BaCuScS₃ in Cmcm by r2SCAN => reaction energy for loss of sulfur as a solid 1.66 eV atom⁻¹, mass fraction released as S in the first step 4.7 %
LuAcS₃ in Cmcm by r2SCAN+rVV10 (remark: the crystal is unstable) => reaction energy for loss of sulfur as a solid 3.54 eV atom⁻¹